Compound	Symmetry	System	Theory	Remark	Result
Mg at the Σ9 symmetric tilt boundary with GB plane (221) and tilt axis [1-10] in bcc Mo	-	one segregated atom for every 0.89 nm² of boundary	r2SCAN	not checked against measurements	free-surface segregation energy from a substitutional site in bulk Mo (negative if bound) (solute at its most stable site on either fracture surface) -2.08 eV
the reaction SiHN(C(CH3)(NCH(CH3)2))(CH(CH3)2)* → iPr-amd* + SiH* on Co(0001)	-	iPr-amd: N,N'-diisopropylacetamidinate	r²SCAN+rVV10//rev-vdW-DF2	not checked against measurements; its magnetic state may differ from rev-vdW-DF2's	reaction energy (each species adsorbed separately) -0.07 eV
MoSi2	I4/mmm	vacancy-mediated Ge diffusion, at a Si lattice site with a paired Si vacancy, rich limits bounded by the pure elements or by spontaneously forming vacancies, no competing compounds included	RPBE on r²SCAN geometries	the same calculation in r2SCAN missed its lab check; may not be converged with the cell's size; diffusion in real samples may be far faster	activation energy of diffusion with equilibrium vacancies (Mo-rich) 1.92 eV; activation energy of diffusion with equilibrium vacancies (Si-rich) 2.61 eV
α-cristobalite SiO2(101) with 4.9 Si-CH3 per nm²	-	band of the symmetric C-H stretch of CH3 bonded to Si (8 modes per cell), 1.6 nm² supercell	r²SCAN+rVV10	-	mean length of the stretching bonds 1.093 Å; Cartesian force constant between the bond's two atoms (along the bond) 30.3 eV/Å²
interstitial Rh impurity in hydrogenated silicon carbonitride dielectric (amorphous SiCN:H, [H] = 39 at.%)	-	charge q = +1, EF − E_VBM = Eg/2, mean of the per-cell minimum-energy sites	r2SCAN	not checked against measurements; the glass is a bond-switching model; the glass settled further in some cells	solution energy (against bulk Rh) 2.06 eV; solution energy (against a free Rh atom) -3.35 eV
bare β-Si3N4(0001)	-	surface N atom (bonded to 3 Si; 0.4 Å below the adsorbate-free surface's top heavy atom; one of 2 alike) beside reacted WF6 (split into F4W (on N and Si) and 2 × F (on Si)), coverage 0.67 per nm²	r²SCAN+rVV10	the surface is metastable, as it has a lower form; other products may be lower	shortest bond length N-Si 1.71 Å; longest bond length N-Si 1.91 Å
Cu	Fm-3m	Cu vacancy	r2SCAN	this method missed its lab check on diffusion in compounds, but not in pure metals	migration barrier 0.81 eV; activation energy of diffusion, formation plus migration 1.96 eV
baddeleyite-type HfO2	-	Al-for-Hf substitution, charge 0, spin 1/2, about C1 symmetry, nucleus: O with 3 Hf at 2.03 to 2.16 Å, 2.94 Å from the atom with the most spin	HSE06	a lower, rearranged state exists	net p spin on the atom (in its PAW sphere) 0.020 electrons
NiSi	Pnma	Rh-for-Ni substitution	PBEsol	not checked against measurements	formation energy relative to that of Rh's most stable site (extreme Ni-rich limit, where a native defect costs no energy) 0.00 eV; formation energy relative to that of Rh's most stable site (extreme Si-rich limit, where a native defect costs no energy) 0.00 eV; formation energy relative to that of Rh's most stable site (chemical potentials midway between their two extremes) 0.00 eV
aqueous cleavage of the Sb-O bond of Sb(OH)2-OSb(OH)2 (a cluster model of the native oxide of a III-V compound of Sb) by F⁻	-	3 additional explicit water molecules, 1 M etchant, associative mechanism	ωB97M-V/C-PCM//B3LYP-D4	this method missed its lab check; no saddle was found, so a constrained structure stands in for it; in ωB97M-V/SMD it lies below a neighboring minimum, so is no barrier from that side	Gibbs energy of the fourth transition state relative to the separated reactants (Sb-O breaks, 25 °C) 41.6 kJ/mol
Hf0.5Zr0.5O2:Zn (Pca2₁, 3.12% cation-site substitution, 1.56% of O sites vacant for charge balance)	-	(001) thin film under +2% epitaxial strain, equal biaxial, one Zr16Hf15ZnO63 SQS supercell, single-domain, Cartesian 1 along the longest lattice vector of the polar cell, 3 along +P with fluorite as the zero of polarization	LDA	not checked against measurements	elastic constant C44 79 GPa; elastic constant C55 75 GPa; elastic constant C66 105 GPa
gaseous MeCp	-	name: methylcyclopentadienyl radical	B2GP-PLYP-D3(BJ)//ωB97X-D3(BJ)	not checked against measurements	vertical ionization energy 8.08 eV; vertical electron affinity 1.45 eV; anion vertical detachment energy 1.85 eV
TlNa	Cmcm	DFT structure at the r2SCAN level, a axis longest and c shortest	HSE06	-	ballistic conductance per area (across the (001) plane) 0.496 ×10¹⁵ S/m²; ballistic conductance per area (across the (100) plane) 0.263 ×10¹⁵ S/m²; ballistic conductance per area (across the (010) plane) 0.525 ×10¹⁵ S/m²; ballistic conductance per area (across the (110) plane) 0.459 ×10¹⁵ S/m²; ballistic conductance per area (across the (101) plane) 0.479 ×10¹⁵ S/m²; ballistic conductance per area (across the (011) plane) 0.492 ×10¹⁵ S/m²
a-InGaZnO (In:Ga:Zn = 3:1:2)	-	O atom (bonded to 3 In and 1 Zn at 2.00 to 2.38 Å), defect-free, melt-quenched sample 3	LAK on r²SCAN geometries	such values missed their lab check; a learned potential made the glass	quadrupole coupling C_Q of ¹⁷O -2.58 MHz
initially bare wurtzite ZnO(10-10) after substitution of 0.7 O/nm² by S	-	reaction O(surface) + H2S(g) → S(surface) + H2O(g), surface unit cell of 1.34 nm²	rev-vdW-DF2//r²SCAN+rVV10	not checked against measurements	mean reaction energy (from zero up to this coverage) -1.15 eV
amorphous InGaZnO4 with a low mass density of 5.53 g cm⁻³	-	O atom (bonded to 1 In, 2 Ga and 1 Zn at 1.91 to 2.39 Å), defect-free, melt-quenched sample 5	r²SCAN with semicore states	such values missed their lab check; a learned potential made the glass	quadrupole coupling C_Q of ¹⁷O -2.14 MHz
C on Se's site in free-standing monolayer 1T-SnSe2	-	-	HSE06	depends on the cell's size; the same atoms are lower as another defect; not checked against measurements	formation energy when neutral (from graphite and solid Se) 4.60 eV
Ir(111) surface with a 1/4 ML (2×2) oxygen overlayer in fcc hollow sites	-	O atom (bonded to C and Al, and to Ir of the surface) of intact adsorbed AlMe2(OiPr), coverage = 0.98/nm2	PBEsol ΔSCF on r²SCAN+rVV10 geometries	not checked against measurements; at best metastable, as a reacted form is lower	core-level O 1s binding-energy shift (relative to O bonded to C and Al in gaseous AlMe2(OiPr), after adding the adsorbate-free surface's work function) -0.42 eV
initially bare Si(100), with buckled dimers (p(2×2)), then modified (added Cl: 1.7 per nm²)	-	recoil ejection of SiCl from the surface, kick along the outward normal to the group SiCl as a whole, which has 3 Si-Si bonds to the surface and whose Si lies 1.93 Å below the highest atom, 1.18 nm² cell at 0 K, one trajectory after a recoil of 9.227 eV	r²SCAN molecular dynamics	-	kinetic energy of the SiCl along the normal (at 122.9 fs) 0.73 eV; kinetic energy of the SiCl along the normal (at 157.04 fs) 0.56 eV
reaction of adsorbed RuF5 with adsorbed AlH2 to form adsorbed RuF4 and AlH2F on Ru(0001)	-	-	r²SCAN+rVV10//rev-vdW-DF2	this method puts whole depositions too far uphill	reaction energy (each species adsorbed separately) -2.29 eV
cleavage of the Si–Si bond in the Si cluster model SiH2(OH)-SiH2SiH3 by aqueous OH⁻	-	3 additional explicit water molecules, 1 M etchant, associative mechanism	ωB97M-V/SMD//B3LYP-D4	this method missed its lab check	electronic energy of the product complex relative to the separated reactants -167.1 kJ/mol
reaction Al(N(CH3)2)(EtCp)* → Al(N(CH3)2)* + (EtCp)* on Al-terminated RuAl(100)	-	-	r²SCAN+rVV10//rev-vdW-DF2	the same calculation in rev-vdW-DF2 missed its lab check	activation barrier from the adsorbed reactant 0.74 eV
gas-phase reaction Mo(cyclo[CH2CHCHCHCHCHCH])(CO)2 + SiH3OH → MoH(cyclo[CH2CHCHCHCHCHCH])(OSiH3)(CO)2	-	second reactant: a molecular model of a lone silanol, in its smallest model; surface modeled: silica	r²SCAN-D4//ωB97X-D3(BJ)	not checked against measurements	reaction enthalpy at 298 K -76.6 kJ/mol
monoclinic Ga2O3	-	Ga self-interstitial, net charge +2, electron spin 1/2, roughly Cs local symmetry	HSE06	this charge is never the stable one	net spin on all the Ga atoms 0.51 electrons; net spin on all the O atoms 0.49 electrons
nonstoichiometric wurtzite-type Zn0.67Mg0.33O in which 2.08% of the oxygen positions are left empty and uncompensated	-	0 GPa, Zn32Mg16O47 quasirandom supercell, single configuration	r2SCAN	not checked against measurements	lattice constant a 3.237 Å; lattice constant c 5.157 Å
gaseous RuO2Br	-	name: bromodioxoruthenium	ωB97X-D3(BJ)	-	Hirshfeld charge on the Ru atom 0.66 e; Hirshfeld charge on each O atom -0.27 e; Hirshfeld charge on the Br atom -0.12 e; Hirshfeld spin population on the Ru atom 0.63; Hirshfeld spin population on each O atom 0.10; Hirshfeld spin population on the Br atom 0.17
amorphous In-Ga-Zn oxide (In:Ga:Zn = 4:2:3)	-	O atom (bonded to 1 In, 1 Ga and 2 Zn; 2.99 Å from the defect) at an O vacancy (charge +2; the missing O was bonded to 1 In, 1 Ga and 1 Zn; nearest metals Zn at 2.1 Å, Ga at 2.4 Å, In at 2.5 Å, In at 3.0 Å and Zn at 3.0 Å)	r2SCAN	such values missed their lab check; a learned potential made the glass	quadrupole coupling C_Q of ¹⁷O -2.52 MHz; field-gradient asymmetry η 0.89
CH3OH* dissociation to CH2OH* + H* on Si-terminated PtSi(011) (cell axes ordered b < a < c)	-	-	RPBE//rev-vdW-DF2	-	activation barrier from the adsorbed reactant 1.45 eV; energy of the transition state relative to the gas-phase reactant 1.20 eV
Cr(CO)6 adsorbate on a hydroxylated TiO2(001) anatase surface with a terminal OH coverage of 4.7 per nm²	-	intact molecule, surface coverage 0.78 nm^-2	r²SCAN+rVV10	the real surface's reconstruction is left out	deformation energy of the surface 0.01 eV; deformation energy of the adsorbate 0.01 eV; interaction energy of the deformed adsorbate and surface -0.57 eV; nonlocal dispersion term of the adsorption energy -0.37 eV
polar orthorhombic (Pca21) HfO2 with Sn on 3.12% of the cation sites and uncompensated vacancies on 1.56% of the O sites	-	stress-free, one quasi-random Hf31SnO63 cell, uniform polarization reversal with oxygen crossing the cation planes, through Pbcm	HSE06 on r²SCAN+rVV10 geometries	not checked against measurements	switching barrier 187.3 meV per formula unit
wurtzite AlN with Zn on 8.33% of the cation sites and Ti on 8.33% of the cation sites	-	(0001) film at -1% biaxial strain, one quasi-random Al40Zn4Ti4N48 cell	LDA	not checked against measurements	static permittivity perpendicular to c (at fixed strain) 8.98; static permittivity along c (at fixed strain) 11.57
monoclinic (P21/c) ZrO2 with Sc on 6.25% of the cation sites and compensating vacancies on 1.56% of the O sites	-	clamped to the polar phase's (001) plane at -2% biaxial strain, in its own lowest orientation, one quasi-random Zr30Sc2O63 cell	r2SCAN	not checked against measurements	mean static permittivity (at fixed strain) 18.7; static permittivity normal to the film (at fixed strain, with its long axis along the film's normal and its twofold axis in the film's plane) 16.2; mean optical permittivity 4.83; lowest principal static permittivity (at fixed strain) 16.0; middle principal static permittivity (at fixed strain) 19.9; highest principal static permittivity (at fixed strain) 20.4